Calculated properties

bare TiN(100) surface versus an amorphous SiO2 surface with 4.1 OH per nm², initial uptake of RuO4 after the inhibitor acetylacetone (enol) (100 Pa; a layer with a one-molecule gap in each cell wherever it stays), precursor pressure of 10 Pa / transition-state theory on optB88-vdW//r2SCAN+rVV10 (no better than guessing on published processes) (remark: r2SCAN+rVV10 missed its lab check on sticking probabilities; first steps on ideal surfaces, not a film's selectivity; one patch of a glass that a learned potential made; the limits are for a further step that takes 1 s or no time; the slab has a lower form; this approach missed its lab check on selectivity; uptake on TiN(100) is rough) / lower bound of log10 of the TiN(100)-to-SiO2 uptake-rate ratio at 150 °C: 10.1 / lower bound of log10 of the TiN(100)-to-SiO2 uptake-rate ratio at 250 °C: 9.0 / lower bound of log10 of the TiN(100)-to-SiO2 uptake-rate ratio at 350 °C: 8.2 / log10 of the TiN(100)/SiO2 uptake rate ratio, upper limit, at 150 °C: 22.2 / log10 of the TiN(100)/SiO2 uptake rate ratio, upper limit, at 250 °C: 21.1 / log10 of the TiN(100)/SiO2 uptake rate ratio, upper limit, at 350 °C: 20.3